DFT results

The neutral As vacancy in ordered AlAs0.5P0.5 [P-4m2, no. 115] (32-atom cell, from the pure elements) was studied in DFT (LDA), where its defect formation energy equals 3.9 eV.
Within TPSS, the neutral Cu vacancy (10-fold site) in potassium copper sulfide (KCu3S2) [C2/m, no. 12] (36-atom cell, from the pure elements) (remark: doubtful: it includes the strain energy of another functional's geometry) is found to have a defect formation energy of 0.1 eV.